{"compound": "monoclinic Al2Si2SbP", "space_group": "No. 6", "system": "(1+1) SL", "method": "HSE", "mean P–neighbor distance (4 nearest neighbors) [Å]": 2.383, "mean Sb–neighbor distance (4 nearest neighbors) [Å]": 2.587}
{"compound": "orthorhombic AgGa3AsPSe2", "space_group": "No. 25", "system": "(1+1) SL", "method": "HSE", "mean P–neighbor distance (4 nearest neighbors) [Å]": 2.383}
{"compound": "monoclinic CsNaZn2AsP", "space_group": "No. 6", "system": "(2+2) SL", "method": "HSE", "mean P–neighbor distance (4 nearest neighbors) [Å]": 2.520, "mean As–neighbor distance (4 nearest neighbors) [Å]": 2.605}
{"compound": "monoclinic Ag2AsPSe2", "space_group": "No. 11", "system": "(1+1) SL", "method": "r²SCAN", "mean P–neighbor distance (4 nearest neighbors) [Å]": 2.336, "mean As–neighbor distance (4 nearest neighbors) [Å]": 2.494}